NaSnBi2 in P4/mmm by r²SCAN (remark: doubtful: the cell and its end members may not have kept one structure) => E_mix (ref. NaSn3 and NaBi3, both Pm-3m) -7.583 meV per atom
Na2Sn5Bi in I4/mmm by r²SCAN (remark: doubtful: the cell and its end members may not have kept one structure) => E_mix (ref. NaSn3 and NaBi3, both Pm-3m) -2.829 meV per atom